Calculated properties

According to r2SCAN+rVV10 with HSE06 band edges, Mo (110)/LaAlO3 (10−14) has an electron Schottky barrier of 1.28 eV.